Calculated properties

| Crystal | Symmetry | Functional | Remark | Result |
|---|---|---|---|---|
| C₆H₁₆Cu₂F₄N₂O₆P₂ | P2₁/c | r²SCAN+rVV10 | - | dE_g/dP -20.2 meV/GPa; theoretical slope of Eg versus the natural logarithm of volume 0.60 eV; theoretical change in the smallest direct energy gap per unit volumetric strain 0.29 eV; d ln M/d ln V 0.03; hydrostatic bulk modulus 29.9 GPa |
| Ga2 Sn4 Sr3 | C2/m | r2SCAN | metallic, and in good metals electrons carry most of the heat | Pugh ratio (K/G) 1.79; longitudinal speed of sound 3.59 km s⁻¹; speed of sound (transverse waves) 2.03 km s⁻¹; Debye velocity 2.26 km s⁻¹; Debye temperature TD 217 K; glass limit of κ_lat 0.44 W/m-K |